Calculated properties

e + GeH(SiH₃) → SiH₃ + GeH+ + 2e (dissociative ionization, gas phase) was studied in PBE0-D3(BJ)//ωB97X-D3(BJ) (remark: not checked against measurements), where its thermochemical reaction threshold ΔE(0 K) equals 10.25 eV.

Within rev-vdW-DF2, Ti in place of one Rh atom in the top plane of the Rh(100) surface (remark: this method missed its lab check on pure metals) is found to have a substitutional formation energy E_form (Ti supplied by solid titanium, Rh removed to solid rhodium) of -2.09 eV and a segregation energy relative to the equivalent site 3.7 Å below the surface (negative if this site is favored) of 0.13 eV.